| Crystal | Space group | Method | Result | measured |
|---|---|---|---|---|
| FrLiPbO3 | P21/m | r²SCAN shifted to the HSE06 gap | n(589 nm) at 21° from the a axis 2.01; index of refraction for b-polarized light (589 nm) 2.12; n(589 nm) at 45° from c 2.13 | - |
| NiSO₃·6H₂O | R3 | r²SCAN+U+rVV10 shifted to the HSE06 gap | refractive index for 589 nm light polarised normal to the c axis 1.57; refractive index n in the crystallographic c direction at λ = 589 nm 1.53 | refractive index = 1.552 (hexagonal, single crystal, at 546 nm, in the basal plane, green Hg light), refractive index = 1.509 (single crystal, at 589 nm, along c) |
| K3Ca(AsO4)2 | C2/m | r²SCAN shifted to the HSE06 gap | index of refraction for b-polarized light (589 nm) 1.63; n(589 nm) at 15° from c 1.66; n(589 nm) at 22° from the a axis 2.07 | - |
| BaUNbO₆ | P3̄1c | r²SCAN+U shifted to the HSE06 gap | refractive index for 589 nm light polarised normal to the c axis 2.09; refractive index n in the crystallographic c direction at λ = 589 nm 1.90 | - |